CoH(PF3)3* dissociation to Co(PF3)3* + H* on the CoSi2(110) surface exposing both Co and Si by optB88-vdW//rev-vdW-DF2 (remark: this method puts whole depositions too far uphill) => reaction energy for separately adsorbed reactants and products -0.21 eV
BN in F-43m, Ca on B's site next to a vacancy of B, in the lowest form on its migration path by r²SCAN (remark: not checked against measurements) => V_rel (q = -4, E_F = VBM) 20.5 Å^3, relaxation volume (charge state -4, electron reservoir at the CBM) 18.3 Å^3
a rearranged form of α-cristobalite SiO2(101) with NH2, after replacing 3.7 NH2 per nm² by F, 1.63 nm² cell by r²SCAN+rVV10 (remark: the surface is metastable, as it has a lower form) => broken back-bond count per simulation cell 0
reaction Al(dmap)(CH3)2* → Al(dmap)(CH3)* + CH3* on Al-terminated θ-CuAl2(001) precovered with 3.3 dmap per nm², 1.83 nm² cell, dmap: 1-dimethylamino-2-propoxide by optB88-vdW//rev-vdW-DF2 (remark: this method puts whole depositions too far uphill) => reaction energy for separately adsorbed reactants and products 1.27 eV
wurtzite AlN in P63mc, C on N's site next to Ga on Al's site, charge +1, spin 1, about C1 symmetry, nucleus: Ga with 3 N at 1.90 to 1.94 Å and 1 C at 2.00 Å, part of the defect, 2.0 Å from the atom with the most spin by r²SCAN on HSE06 geometries (remark: the isotropic part lacks core polarization; in a test radical the isotropic part was over 25% off the all-electron value) => Fermi contact term for ⁶⁹Ga -90.5 MHz, ⁶⁹Ga anisotropic hyperfine parameter b (A∥ = a + 2b) 9.46 MHz
amorphous indium gallium oxide with an atomic In:Ga ratio of 3:1, O atom (bonded to 3 In and 1 Ga; to 2 In and 1 Ga without the defect; 3.79 Å from the defect) at an O vacancy holding one H (charge +1; as H on metal; the missing O was bonded to 3 In and 1 Ga; nearest metals In at 2.1 Å, Ga at 2.2 Å, In at 2.2 Å, In at 2.5 Å and In at 3.4 Å) by r²SCAN (remark: such values missed their lab check; a learned potential made the glass; the sign means little, as η is near 1) => ¹⁷O C_Q -3.39 MHz, EFG asymmetry parameter η 0.91
Co substituting for Sc at the Σ11 (113)[1-10] symmetric tilt grain boundary in L12 Al3Sc, 1.81 solute atoms per nm² by r²SCAN + Landauer transport (remark: this method missed its lab check on pure metals' clean boundaries; the functionals differ widely on the added resistance; what a magnetic solute adds depends strongly on the functional; the functionals differ on the solute's moment; may not be converged) => specific resistance of the spin-up channel 3.18 fΩ m², spin-down specific resistance 3.51 fΩ m²
amorphous ZrSiO4, one N2 molecule by transition-state theory on r²SCAN on r²SCAN+rVV10 geometries (remark: not checked against measurements; a learned potential made the glass; uncertain by an order of magnitude or more; a real film may be far more permeable; in some cells what the saddle joins is unconfirmed, or the barrier is only a lower bound for its path) => log10 permeability in mol/(m s Pa) at 25 °C (dilute-gas limit, median of 5 cells) -58.9, log10 permeability in mol/(m s Pa) at 200 °C (dilute-gas limit, median of 5 cells) -43.0, log10 permeability in mol/(m s Pa) at 400 °C (dilute-gas limit, median of 5 cells) -34.9, log10 permeability in mol/(m s Pa) at 900 °C (dilute-gas limit, median of 5 cells) -26.5
the second transition state in the aqueous cleavage of the Si-O bond of Si(OH)F2-OSiH3 (a cluster model of SiO2) by acid hydrolysis with H3O⁺, 4 further explicit waters, etchant at 1 mol/L, associative path; at this point: H transfer by ωB97M-V/SMD//B3LYP-D4 => WBI of the Si–O bond to the leaving group 0.71, net atomic charge of the silicon centre from intrinsic atomic orbitals 1.98 e, IAO partial charge of the leaving oxygen atom -1.02 e
rutile titanium dioxide in P42/mnm, titanium-site vanadium, charge 0, spin 1/2, about C2v symmetry, nucleus: Ti with 6 O at 1.90 to 2.01 Å, 2.92 Å from the atom with the most spin, mean of 2 alike by HSE (remark: not checked against measurements; its structure isn't quite that of the measured centre) => quadrupole coupling constant eQV_zz/h for titanium-47 -19.9 MHz, EFG asymmetry parameter η 0.47
cation-codoped polar orthorhombic HfO2 containing La (3.12% of cation sites) and P (3.12% of cation sites), stress-free, one quasi-random Hf30LaPO64 cell, single domain, axis 1 the long one and 3 along the polarization as counted from fluorite by DFT-LDA (remark: not checked against measurements) => elastic constant C11 371 GPa, elastic constant C22 372 GPa, elastic constant C33 369 GPa, elastic constant C23 142 GPa, elastic constant C13 129 GPa, elastic constant C12 150 GPa
clean NiSi(010) slab (Miller indices referred to the Pnma cell with b shortest), C atom (bonded to 3 H and C; one of 3 alike) of intact adsorbed tBuOH, coverage 0.89 per nm² by PBEsol ΔSCF on r²SCAN+rVV10 geometries (remark: its lab check passed, but had no case like this; the thin slab distorts; the surface is metastable, as it has a lower form; the hole is probably overscreened in this small cell) => C 1s core-level binding energy (CLBE, Fermi-level reference, aligned to one measured peak) 285.33 eV
incoming F atom adsorbed on Ir(111) with 23.3 B per nm² already on the surface, 1.03 nm² cell by rev-vdW-DF2 (remark: the search may have missed a lower arrangement of the layer) => smallest bond length between F of the adsorbate and B of the surface 1.34 Å
an extra S atom in amorphous WSi2, in one cell, at the highest saddle of the easiest endless path, with nearby atoms Si 2.11, Si 2.12, Si 2.34, W 2.72 Å away by r²SCAN (remark: a learned potential made the glass) => imaginary local-mode frequency of S with the host fixed, lowest of three 52 1/cm, intermediate of the three vibrational eigenfrequencies of the S atom in a static host 292 1/cm, highest of the three local vibrational mode (LVM) frequencies of S in the frozen host 400 1/cm
oxygen vacancy near the Al2SiO5/GaN(0001) interface, 0.8 Å into the amorphous Al2SiO5 from interface 1, the Ga face, (0001), of GaN against Al2SiO5 by HISS (remark: one site in one model; shallow levels aren't counted; a lower structure may be missing) => thermodynamically stable charge state for E_F at the GaN valence band maximum 2 e, stable charge state for the Fermi level at the GaN conduction band minimum 0.00 e
amorphous 3:1:1 indium-gallium-zinc oxide, In atom (bonded to 6 O; 3.89 Å from the defect) at interstitial H (charge +1; as a hydroxyl; nearest metals In at 2.3 Å, In at 2.6 Å, In at 2.7 Å, In at 2.9 Å and In at 3.3 Å) by HSE06 on r²SCAN geometries (remark: such values missed their lab check, which had only other elements; a learned potential made the glass; includes a lasting rearrangement of the glass) => ¹¹⁵In C_Q -234 MHz